Task: estimate the HSE result for Ag2MgGeTe4 (I-4).
Answer: calculated least direct gap 1.08 eV and calculated band gap with spin-orbit coupling 0.87 eV